Computed values

Calculations on interfacial Pt_Ni in NiAl(001)/GaAs(001) (1.56×10¹⁴ per cm²) with r2SCAN meta-GGA (remark: an idealized interface; this method failed its lab check on Si and Ge) yield a dopant energy at the interface relative to that in bulk NiAl of -0.13 eV and an electron Schottky barrier height shift, doped minus undoped of -0.04 eV.
With r2SCAN+rVV10 with HSE06 band edges, we obtain for AlInP₂(112) [zincblende (110)]/ZnSnAs₂(110), coincidence cell 3 (remark: not checked against measurements) a hole barrier from AlInP₂ into ZnSnAs₂ of -0.87 eV and an electron barrier from ZnSnAs₂ into AlInP₂ of 0.67 eV.